Calculated properties

Calculations on orthorhombic AuRhMg$_4$La$_2$ in Amm2, #38 with DFT (r2SCAN) yield a single-crystal elastic constant C11 of 74.2 GPa, a single-crystal elastic constant C12 of 49.1 GPa, a single-crystal elastic constant C13 of 33.4 GPa, a single-crystal elastic constant C22 of 72.0 GPa, a single-crystal elastic constant C23 of 35.3 GPa and a single-crystal elastic constant C33 of 101 GPa.

Calculations on tetragonal Ga$_2$CaTe$_4$ in I$\bar{4}$, #82 with r2SCAN+rVV10 yield a single-crystal elastic constant C16 of 0.6 GPa.